Computed values

An O atom (bonded to 3 In and 1 Zn; to 3 In without the defect; 2.76 Å from the defect) at an O vacancy holding one H (charge -1; as H on metal; the missing O was bonded to 4 In; nearest metals In at 1.5 Å, In at 2.1 Å, In at 2.2 Å, In at 2.5 Å and Zn at 3.7 Å) in a-In–Ga–Zn–O with cation ratio In:Ga:Zn = 5:1:6 was studied in HSE06 on r2SCAN geometries (remark: such values missed their lab check; a learned potential made the glass; it may ionize in a larger cell; metals trap two of the electrons, and in HSE06 such forms are almost never as stable as charge +1), where its ¹⁷O NMR quadrupolar coupling parameter C_Q equals 2.72 MHz. Within ωB97M-V/C-PCM//B3LYP-D4, the aqueous cleavage of the Si-O bond of Si(CH3)(OH)2-OSiH3 (a cluster model of a low-k organosilicate) by water (helped by acetic acid) (3 extra explicit H2O, [etchant] = 1 M, associative pathway) (remark: this method missed its lab check; in ωB97M-V/SMD it lies below a neighboring minimum, so is no barrier from that side) is found to have a first transition-state free energy referenced to the reactants at infinite separation (silicon–oxygen bond formation, 25 °C) of 69.0 kJ mol⁻¹. The band of the up-and-down vibration of H bonded to three Mo (mixed with the in-plane vibration of H bonded to three Mo; 3 modes per cell) at the reacting site after the step SiH2* → SiH* + H* (earlier: SiH4 dissociates at its bond to H, then the fragment gives H to the face) on pristine Mo(110) slab (simulation cell of 1.1 nm²) was studied in GGA-PBEsol (remark: not checked against measurements; the product may have lower forms), where its infrared intensity per cell for polarization perpendicular to the surface equals 0.2 km/mol. The etch step (*N)2(*NH)SiF + HF(g) + H2O(g) → (*N)2SiF2···*NH2 + H2O(g) (HF adding across the Si-N back bond (to *NH), with H2O as the proton's relay; biaxially strained by -2%) on β-Si3N4(0001) with 6.0 NH2 and 6.0 NH per nm² (1.44 nm² cell) was studied in HSE06-D3(BJ)//r2SCAN+rVV10 with a CCSD(T) cluster correction (remark: not checked against measurements; other bonds change too), where its ΔE (separated reactants → separated products) equals 0.39 eV, its E(adsorbed products) − E(separated reactants) equals -0.01 eV and its E_des of the gaseous product equals 0.40 eV. gaseous ZrCl2(OMe)2 (name: dichlorodimethoxozirconium) was studied in G0W0@ωB97X-D3(BJ)//ωB97X-D3(BJ) (remark: not checked against measurements), where its binding energy of the occupied level numbered 1 from the HOMO, degenerate sets counted once equals 11.1 eV, its binding energy of the occupied level numbered 2 from the HOMO, degenerate sets counted once equals 11.1 eV, its binding energy of the occupied level numbered 3 from the HOMO, degenerate sets counted once equals 11.6 eV, its binding energy of the occupied level numbered 4 from the HOMO, degenerate sets counted once equals 11.8 eV, its binding energy of the occupied level numbered 5 from the HOMO, degenerate sets counted once equals 12.2 eV and its binding energy of the occupied level numbered 6 from the HOMO, degenerate sets counted once equals 12.5 eV. A defect pair of manganese at the gallium position and indium at the gallium position in GaN (charge -1, spin 5/2, about Cs symmetry, nucleus: Mn with 4 N at 2.06 to 2.07 Å, part of the defect and with the most spin) was studied in HSE (remark: transition-metal guests' couplings missed their lab check; the orbital term is left out, and may be large), where its A_iso(⁵⁵Mn) equals -107 MHz and its ⁵⁵Mn anisotropic hyperfine coupling b (A∥ = a + 2b) equals 0.19 MHz. In at the Rh(111)/β-Si3N4(0001) coincidence interface (A = 1.56 nm² per solute, coincidence lattice of 25:3 surface meshes, azimuthal rotation 30°, Si3N4 strained by 2% and 2%) was studied in RPBE (remark: the same calculation in r2SCAN missed its lab check; an idealized interface, with no sites tried inside the Si3N4; the fracture surfaces are metastable), where its Rice-Wang ΔW_sep per solute, solute retained on the cleaved Rh surface (< 0 embrittling) equals -0.57 eV. The reaction Si-CH3 + HBr → Si-Br + CH4 of one molecule with one Si-CH3 bond in Si27C18O45H54 model of porous organosilicate glass (SiCOH) with two methyls for every three silicon atoms (attack on Si bonded to 3 O and 1 C, cleaving one 1.84 Å bond to C that carries 3 H and 1 Si, at 111°, 111° and 112° to that bond, site chosen for low TS energy) was studied in r2SCAN+rVV10 (remark: the glass is a bond-switching model), where its computed band gap Eg at Γ of the pristine host (no molecule present) equals 6.22 eV, its computed reactant-state energy gap of the cell at the Gamma point (molecule alongside) equals 6.00 eV, its computed HOMO–LUMO gap of the transition-state cell at Γ equals 4.16 eV and its computed cell bandgap at the Γ point after the reaction equals 6.18 eV.